Calculated properties

[DFT (r2SCAN)] tetragonal Zr₃TaN₄ (space group P4/mmm): net magnetic moment = 0.0 μB per atom
[DFT (r2SCAN)] orthorhombic Sr₃AsN (space group Pnma): net magnetic moment = 0.0 μB per atom
[DFT (r2SCAN)] tetragonal NbAg (space group P4/nmm): net magnetic moment = 0.0 μB per atom
[DFT (r2SCAN)] ThCr2Si2-type BaRu2As2 (space group I4/mmm): net magnetic moment = 0.0 μB per atom
[DFT (r2SCAN)] tetragonal Hf₅TaPd₈ (space group P4/mmm): net magnetic moment = 0.0 μB per atom
[r²SCAN+rVV10] monoclinic CaScInTeSe₆ (space group C2): net magnetic moment = 0.0 μB per atom
[r²SCAN+rVV10] trigonal CaHgSn₂N₂ (space group P-3m1): net magnetic moment = 0.0 μB per atom
[DFT (r2SCAN)] half-Heusler NbCoSn: net magnetic moment = 0.0 μB per atom